DFT results

LDA run on Na/Nb co-doped BaTiO3 perovskite (4 Na replacing Ba and 4 Nb replacing Ti per 8 f.u.), Cc structure, single quasi-random supercell, no applied stress, pseudo-cubic axes a, b, c from shortest to longest (remark: not checked against measurements; includes local shifts around the defects) finished: mean Ti polar displacement ⟨ua⟩ = 0.090 Å, mean polar displacement Δ_Ti along b = 0.103 Å, polar displacement parallel to c averaged over titanium sites = 0.103 Å
PBEsol run on superlattice of alternating (111) layers of perovskite CaTiO3 and CaHfO3, 2:2 layering, zero stress, Pc, pc axes labelled a ≤ b ≤ c (remark: not checked against measurements) finished: mean Ti polar displacement ⟨ua⟩ = 0.015 Å, mean polar displacement Δ_Ti along b = 0.007 Å, polar displacement parallel to c averaged over titanium sites = 0.007 Å, ionic polarisation (point-charge model, formal valences) = 0.3 μC/cm²
LDA run on perovskite BaTiO3 with 1 Na for Ba and 1 Ta for Ti in 8 formula units, one quasi-random cell, stress-free, space group Cm, pseudocubic axes a ≤ b ≤ c (remark: not checked against measurements; includes local shifts around the defects) finished: mean Ti polar displacement ⟨ua⟩ = 0.078 Å, mean polar displacement Δ_Ti along b = 0.078 Å, polar displacement parallel to c averaged over titanium sites = 0.083 Å
PBEsol run on rutile TiO2 with 1 Y for Ti and 1 Sb for Ti in 16 formula units, lowest arrangement found, stress-free, space group Cm, the ideal rutile cell's axes a ≤ b (remark: not checked against measurements; the rutile cell can't hold a distortion that may lower it; functionals disagree on how polar it is; undoped rutile TiO2 comes out much too soft; includes local shifts around the defects) finished: mean Ti polar displacement ⟨ua⟩ = 0.003 Å, mean polar displacement Δ_Ti along b = 0.003 Å, polar displacement parallel to c averaged over titanium sites = 0.067 Å
PBEsol run on anatase TiO2 with 1 Nd for Ti and 1 F for O in 16 formula units, lowest arrangement found, stress-free, space group P1, the ideal anatase cell's axes a ≤ b (remark: not checked against measurements; includes local shifts around the defects) finished: mean Ti polar displacement ⟨ua⟩ = 0.007 Å, mean polar displacement Δ_Ti along b = 0.011 Å, polar displacement parallel to c averaged over titanium sites = 0.023 Å
r²SCAN+rVV10 run on anatase TiO2 with 4 V for Ti and 1 Ti vacancy in 16 formula units, lowest arrangement found, stress-free, space group C2, the ideal anatase cell's axes a ≤ b (remark: not checked against measurements; includes local shifts around the defects) finished: mean Ti polar displacement ⟨ua⟩ = 0.008 Å, mean polar displacement Δ_Ti along b = 0.008 Å, polar displacement parallel to c averaged over titanium sites = 0.000 Å
PBEsol run on TiO2 in the rutile structure with Ti partially replaced by Zn and Sb (1 and 2, respectively, in 16 formula units), lowest-energy configuration found, relaxed to zero stress, space group P1, parent rutile axes with a ≤ b (remark: not checked against measurements; the rutile cell can't hold a distortion that may lower it; functionals disagree on whether it's polar; undoped rutile TiO2 comes out much too soft; includes local shifts around the defects) finished: mean Ti polar displacement ⟨ua⟩ = 0.006 Å, mean polar displacement Δ_Ti along b = 0.057 Å, polar displacement parallel to c averaged over titanium sites = 0.003 Å
LDA run on TiO2 in the rutile structure with Ti partially replaced by Ga and Mo (2 and 1, respectively, in 16 formula units), lowest-total-energy arrangement found, relaxed lattice and positions, Fmm2, b ≥ a in ideal rutile axes (remark: not checked against measurements; functionals disagree on whether it's polar; undoped rutile TiO2 comes out much too soft; includes local shifts around the defects) finished: mean Ti polar displacement ⟨ua⟩ = 0.000 Å, mean polar displacement Δ_Ti along b = 0.000 Å, polar displacement parallel to c averaged over titanium sites = 0.010 Å